* CaTaVO6 (space group Cm): PBEsol (remark: doubtful) electron effective mass m* 6.04 m0
* Al2S3 (space group R-3): PBEsol (remark: without LO-TO splitting) highest Γ-point phonon frequency 453 cm-1
* SrBi2O6 (space group P-31m): DD-RSH-CAM+SOC calculated minimum direct energy gap 4.427 eV
* TiZrTaSe6 (space group P3m1): SCAN calculated band gap Eg 0.0 eV
* Li2NaInCl6 (space group R3): CAM-B3LYP atomic volume 22 Å^3/atom
* Mo2C (space group P-3m1): LDA density of states within about 0.4 eV of the Fermi energy 0.553 states/eV per atom
* ordered TaSi0.5Ge1.5 (space group Cm): PBEsol frequency of the lowest Γ-point optical mode (negative values denote imaginary frequencies) 125.7 cm-1, λ 0.269, 300 K electron mean free path 13.64 nm
* YNiGe (space group P6_3/mmc): PET-OMat-S (machine-learned potential) formation energy per atom -0.8 eV atom⁻¹
* HgTe (space group F-43m), -4.5% biaxial strain in the (001) plane, other dimensions held: PBEsol frequency of the lowest Γ-point optical mode (negative values denote imaginary frequencies) 132.2 cm-1
* Sc2CoAl8 (space group P4/mmm): MACE-MPA-0 (machine-learned potential) (remark: without LO-TO splitting) highest Γ-point phonon frequency 359 cm-1
* Zr2LiAu (space group P4/mmm): PBEsol product of resistivity and electron mean free path in the ab plane 6.998 10⁻¹⁶ Ω m², (ρλ)_c 9.309 10⁻¹⁶ Ω m²
* Pd4PtAg4 (space group I4/mmm), uniaxial [001] strain of +2%: HSE06 calculated band gap Eg 0.0 eV